DFT results

SCAN predicts that Au₂In₂SnSb [Amm2, orthorhombic] has a calculated energy gap of 0.00 eV. HSE06@PBE predicts that the (110) surface of ZrSiO4 [I41/amd] (7.0 Å film) has a calculated energy gap of 6.19 eV. As measured, bulk ZrSiO4 (body-centred tetragonal, I41/amd) has a band gap of 6.5 eV (approximate experimental value).